Formula & Symmetry & Method & Remark & Net moment [μB/atom] \\
\hline
GaAuZr & No. 187 & DFT (r2SCAN) & - & 0.00 \\
AlCdNaF$_6$ & No. 62 & DFT (r2SCAN) & - & 0.00 \\
TaTiC$_2$ & No. 141 & DFT (r2SCAN) & - & 0.00 \\
Zn$_2$MgTe$_3$ & No. 9 & DFT (r2SCAN) & - & 0.00 \\
Ni9SnSi2 & P4/mmm & DFT (r2SCAN) & the magnetic order is undecided & 0.04 \\
Zn$_8$Pd$_4$Na & No. 139 & DFT (r2SCAN) & - & 0.00 \\
half-Heusler NiScSb & No. 216 & DFT (r2SCAN) & - & 0.00 \\
ScY$_3$O$_6$ & No. 148 & DFT (r2SCAN) & - & 0.00 \\
SrCa2O3 & P-3m1 & DFT (r2SCAN) & - & 0.00 \\
FeTaSi & No. 62 & DFT (r2SCAN) & - & 0.00 \\
Zn$_2$PtHf & No. 216 & DFT (r2SCAN) & - & 0.00 \\
LaNi2Al5 & Immm & DFT (r2SCAN) & - & 0.00 \\